low-cristobalite SiO₂(101) carrying 4.9 single (Q³) SiOH groups per 100 Å², reaction O-H* + O-Sn(NMe2)3* → (O)2Sn(NMe2)2* + HNMe2 (later ligand exchange; following O-H* + Sn(NMe2)4 → O-Sn(NMe2)3* + HNMe2; the grafted Sn is bonded to one O of the surface), simulation box cross-sectional area: 1.63 nm2 / r2SCAN+rVV10 (remark: this method missed its lab check on barriers; a higher saddle may lie on the way; the saddle covers only a later part of the step) / barrier height ΔE‡ 0.09 eV / overall ΔE‡ including the desorption step (greatest rise from any state to any that follows it) 0.32 eV
otherwise saturated Cl/Si(001)-(2×1) surface, reaction C2H2(g) → C2H2* (addition to dangling bonds; one C atom bonds to each site) at the two atoms of one dimer (bare Si and bare Si), simulation box cross-sectional area: 2.36 nm2 / RPBE//r2SCAN+rVV10 (remark: r2SCAN+rVV10 missed its lab check on barriers) / barrier height ΔE‡ referenced to the adsorbed reactant state -0.01 eV / saddle-point energy relative to the reactant asymptote -0.18 eV / backward energy barrier 2.38 eV
I-terminated Ge(100)-(2×1), one I per dimer atom, etch step (*Ge)2(*GeI)GeI + HF(g) → (*Ge)2(*GeI)GeF + HI(g) (HF replacing I), periodic surface cell, 1.28 nm² in area / HSE06-D3(BJ)//r2SCAN+rVV10 with a CCSD(T) cluster correction (remark: r2SCAN+rVV10 missed its lab check on barriers) / intrinsic barrier from the adsorbed state 1.62 eV / saddle-point energy relative to the separated reactants 1.46 eV / transition-state energy relative to the adsorbed products 1.10 eV